Simulation summary

DFT (r2SCAN) gives Hf2FeAg [P4/mmm] a ⟨q_Bader⟩(Hf) of 1.25 e, a ⟨q_Bader⟩(Fe) of -1.34 e and a ⟨q_Bader⟩(Ag) of -1.16 e.
hybrid DFT (HSE06) gives boron tribromide [P63/m] a calculated direct band gap of 5.18 eV and a calculated Eg^SOC of 4.78 eV.
DFT (r2SCAN) predicts that Ca2LaAlN [P4/mmm] has a distance between the nearest calcium and nitrogen atoms of 2.46 Å, a distance between the nearest lanthanum and nitrogen atoms of 2.52 Å and a distance between the nearest lanthanum and aluminum atoms of 3.48 Å.
r2SCAN with spin–orbit coupling predicts that La4Mn2As5 [P-3m1] has a magneto-crystalline anisotropy energy density K_MCA of -0.23 MJ/m³ and an anisotropy energy E_ani of -0.21 meV per magnetic atom.